| crystal | space group | system | method | remark | result | experimental value |
|---|---|---|---|---|---|---|
| ordered Ga₀.₅Al₀.₅N | P3m1, #156 | (0001) biaxial strain, ε = +2% | PBEsol | - | theoretical band gap 2.6 eV | - |
| CaMgB8 | Pmn21 | - | PBE | - | lattice constant a 4.392 Å; lattice constant b 5.415 Å; lattice constant c 7.924 Å; density 2.659 g/cm³; mean distance to the nearest neighbour 1.876 Å; shortest distance from B to its first shell of neighbours 1.687 Å | - |
| InBi | Pmmn | - | PBEsol | - | density of states at the Fermi level 0.439 states/eV per atom; mean Fermi velocity 10.49 10⁵ m/s | - |
| V₃CB₂ | Amm2, #38 | - | r2SCAN | - | formation energy -0.4 eV per atom | - |
| SnSi₅ | P3m1, #156 | (0001) biaxial strain, ε = -1.2% | r2SCAN | without LO-TO splitting | highest zone-center phonon 498 cm⁻¹ | - |
| ZnMg₂O₃ | P3m1, #156 | +1.6% biaxial (0001) strain at constant perpendicular cell length | LDA | - | mean distance to the nearest neighbour 1.975 Å; shortest distance from O to its first shell of neighbours 1.966 Å; longest distance from O to its first shell of neighbours 1.993 Å | - |
| ordered In₀.₇₅Ga₀.₂₅Sb | P4̄3m, #215 | - | PBE | - | shear modulus (Hill average) 20.03 GPa; Young's modulus (Hill average) 51.19 GPa; elastic constant C11 56.92 GPa; elastic constant C12 29.07 GPa; elastic constant C44 25.56 GPa; Poisson's ratio (Hill average) 0.278 | - |
| IrO2 | - | sheet | LDA | - | formation energy -0.8 eV per atom | - |
| GaTa₂ | P6₃/mmc, #194 | - | MACE-MPA-0 (machine-learned potential) | without LO-TO splitting | highest zone-center phonon 216 cm⁻¹ | - |
| HfZr3C4 | Pm-3m | - | PET-OMat-S (machine-learned potential) | - | bulk modulus 224 GPa | - |
| ordered Hf₀.₅Ti₀.₅N | P4/mmm, #123 | - | RPBE | - | formation energy -1.7 eV per atom | - |
| YF₃ | Pnma, #62 | - | HSE06@PBE | - | theoretical smallest direct gap 10.04 eV | - |
| W2GeSi3 | P2/m | +3.38% shear strain between [001] and [010] | r2SCAN | - | density of states within about 0.4 eV of the Fermi level 0.131 states/eV per atom; energy relative to the unstrained cell 8.390 meV/atom; shear stress 5.663 GPa | - |
| NbMoN₂ | P6̄m2, #187 | - | MACE-MPA-0 (machine-learned potential) | - | lowest optical phonon at the zone centre (negative if imaginary) 69.10 cm⁻¹ | - |
| YSc2In2N5 | R-3m | +0.8% biaxial strain in the (0001) plane | PBE | - | electron effective mass 0.36 electron masses | - |
| CsBi2 | Fd-3m | - | revPBE | - | theoretical band gap 0.0 eV | band gap 0 eV (a metal, no gap) |